DFT results

the gas-phase oxidative addition Ru(C2H5)Cp(CO) + Si2H6 → Ru(C2H5)(SiH3)2Cp(CO) was studied in ωB97X-D3(BJ) (remark: the bond is only partly broken in the product), where its Ru Hirshfeld charge (product) equals 0.27 e.
Within ωB97X-D3(BJ), the gas-phase reaction Ru(C2H5)Cp(CO) + HOSiH2OSiH2OH → RuH(OSiH2OSiH2OH)(C2H5)Cp(CO) (second reactant: a molecular model of a pair of neighbouring silanols; surface modeled: silica) (remark: a species has a lower, rearranged form) is found to have a Ru Hirshfeld charge (product) of 0.45 e.
the gas-phase reaction Ru(dmbd)(CO)2 + cyclo[NHSiH2NHSiH2] → RuH(cyclo[NSiH2NHSiH2])(dmbd)(CO)2 (second reactant: a molecular model of a silazane ring of two Si; surface modeled: silicon nitride; dmbd: 2,3-dimethylbutadiene) was studied in ωB97X-D3(BJ), where its Ru Hirshfeld charge (product) equals 0.33 e.